Computed values

At the r²SCAN molecular dynamics level, one impact of a neutral 25 eV Ar atom on β-Si₃N₄(0001) covered with NH₂ (6.0 nm⁻²) and NH (6.0 nm⁻²) (incident along the normal, on a line that passes 1.55 Å from H 0.1 Å above the top and 0.40 Å from H 0.8 Å below the top, slab at 0 K) (remark: one trajectory, not a mean) shows a highest single-atom hydrogen recoil energy in the target of 1.32 eV.